Computed values

formula	space group	theory	result
tetragonal TiSnO$_{3}$(110) surface	#87	r2SCAN meta-GGA	surface energy 0.2 J/m2
trigonal Pd$_{3}$P$_{2}$Se$_{6}$S$_{2}$	#164	HSE06, with r2SCAN's spin-orbit correction	theoretical band gap in the photodiode 2.03 eV